With HSE06 on r2SCAN geometries, we obtain for an In atom (bonded to 5 O; 3.74 Å from the defect) at an O vacancy (charge 0; the missing O was bonded to 1 In, 1 Ga and 2 Zn; nearest metals Ga at 1.5 Å, Zn at 1.5 Å, In at 2.2 Å, Zn at 2.5 Å and Zn at 3.6 Å) in amorphous InGaZnO4 (cooled at 3 K/ps) (remark: such values missed their lab check, which had only other elements; a learned potential made the glass) an indium-115 quadrupolar coupling C_Q of 362 MHz. Calculations on an N atom (bonded to 3 C, and to Si of the surface) of intact adsorbed NEt3 on dried amorphous SiO2, with strained, exposed Si and 1.4 free OH per nm² (coverage 0.69 per nm²) with r2SCAN+rVV10 (remark: one small patch, and a learned potential made the glass; the surface is metastable, as it has a lower form) yield a minimum N–C bond length of 1.52 angstrom, a maximum bond distance r_max(N–C) of 1.53 angstrom, a N(adsorbate)-Si(surface) bond distance of 1.96 angstrom and a height above the topmost non-hydrogen atom of the adsorbate-free surface of 0.4 angstrom.